Calculated properties

[LAK on r²SCAN geometries] a-Ga-Zn-O (cation ratio Ga:Zn = 1:5), Zn atom (bonded to 3 O and 1 H; to 3 O without the defect; 1.80 Å from the defect) at an O vacancy holding one H (charge -1; as H on metal; the missing O was bonded to 4 Zn; nearest metals Zn at 1.6 Å, Zn at 1.8 Å, Zn at 1.8 Å, Zn at 2.5 Å and Zn at 3.4 Å) (remark: such values missed their lab check; a learned potential made the glass; metals trap two of the electrons, and in HSE06 such forms are almost never as stable as charge +1): quadrupole coupling C_Q of ⁶⁷Zn = 21.3 MHz
[HSE06 on r²SCAN geometries] a-In-Zn-O (cation ratio In:Zn = 1:5), Zn atom (bonded to 5 O; to 4 O without the defect; 2.47 Å from the defect) at interstitial H (charge -1; as a hydroxyl; nearest metals Zn at 2.2 Å, Zn at 2.3 Å, Zn at 2.4 Å, Zn at 2.4 Å and Zn at 2.5 Å) (remark: such values missed their lab check; a learned potential made the glass; metals trap two of the electrons, and in HSE06 such forms are almost never as stable as charge +1; includes a lasting rearrangement of the glass): quadrupole coupling C_Q of ⁶⁷Zn = 18.0 MHz